Calculated properties

formula	space group	case	theory	remark	electronic permittivity
LiFePO4	Pnma	on the r2SCAN+U structure	HSE06	on the structure from r²SCAN+U	2.91
BaTi4O9	Pmmn	-	RPBE	-	5.57